body-centered cubic potassium ((001)-plane biaxial strain: +2%, cell clamped out of plane) was studied in DFT (r2SCAN), where its average nearest-neighbour interatomic distance equals 4.693 Å, its minimum first-shell distance around K equals 4.693 Å and its first-shell K bond distance (max.) equals 4.693 Å.